* Sr2Pd4Si3 (I-4m2): PET-OMat-S (machine-learned potential) arithmetic mean of the Voigt and Reuss shear moduli 27.46 GPa, polycrystalline Young's modulus (Hill) 74.02 GPa, elastic stiffness constant C11 119.2 GPa, elastic stiffness constant C12 45.23 GPa, elastic stiffness constant C13 69.42 GPa, elastic stiffness constant C33 132.3 GPa
* CsInCdCl6 (P312), at the lattice parameters of CsGaCdCl6: PET-OMAD-S (machine-learned potential) arithmetic mean of the Voigt and Reuss shear moduli 6.14 GPa, polycrystalline Young's modulus (Hill) 16.86 GPa, elastic stiffness constant C11 34.81 GPa, elastic stiffness constant C12 20.47 GPa, elastic stiffness constant C13 18.04 GPa, elastic stiffness constant C33 23.70 GPa
* Zr3VSi4C8 (P1): SevenNet-l3i5 (machine-learned potential) arithmetic mean of the Voigt and Reuss shear moduli 66.54 GPa, polycrystalline Young's modulus (Hill) 179.0 GPa, isotropic Poisson ratio (VRH) 0.345, vL (polycrystal) 7.984 km s⁻¹, transverse acoustic velocity vT in polycrystalline form 3.885 km s⁻¹, Debye temperature (elastic) 559.2 K
* NaZnP (P-6m2): BEEF-vdW (remark: doubtful: the result may have an error that comes from the set-up or the analysis) arithmetic mean of the Voigt and Reuss shear moduli 15.53 GPa, polycrystalline Young's modulus (Hill) 41.42 GPa, elastic stiffness constant C11 112.5 GPa, elastic stiffness constant C12 68.61 GPa
* VCo2Pb (Fm-3m): r2SCAN meta-GGA (remark: doubtful: this method may have relaxed the cell to another structure than the given one) arithmetic mean of the Voigt and Reuss shear moduli 46.36 GPa, polycrystalline Young's modulus (Hill) 127.6 GPa
* 1T-HfSe2 (P-3m1): r2SCAN+D3(BJ) arithmetic mean of the Voigt and Reuss shear moduli 24.99 GPa, polycrystalline Young's modulus (Hill) 60.68 GPa, relative total energy (Pnma phase taken as zero) -262.6 meV/atom, isotropic Poisson ratio (VRH) 0.214
* FeCoSi (P3m1): PET-OMat-S (machine-learned potential) arithmetic mean of the Voigt and Reuss shear moduli 77.73 GPa, polycrystalline Young's modulus (Hill) 206.4 GPa, elastic stiffness constant C11 332.7 GPa, elastic stiffness constant C12 151.2 GPa, elastic stiffness constant C13 116.6 GPa, elastic stiffness constant C33 360.3 GPa
* Hf2NbVN4 (P-1), P-1 ordering, 80% unlike pairs: PET-MAD-S 1.6 (machine-learned potential) arithmetic mean of the Voigt and Reuss shear moduli 133.6 GPa, polycrystalline Young's modulus (Hill) 339.7 GPa, ω_max(Γ) of the simulation cell 627.5 cm⁻¹, energy per atom referenced to the Cm atomic arrangement -0.669 meV/atom, isotropic Poisson ratio (VRH) 0.272, vL (polycrystal) 6.322 km s⁻¹